clean Ir(111), band of the in-plane vibration of H bonded to three Ir (the higher in wavenumber of 2 such; one mode per cell) at the reacting site after the step Ru(EtCp)2 → C14H17Ru* + H* (Ru(EtCp)2 dissociates at a C-H bond of an ethyl's CH3), cell area 1.0 nm² by rev-vdW-DF2 (remark: such values missed their lab check in r2SCAN+rVV10; the product may have lower forms) => ν̃_harm 673 cm-1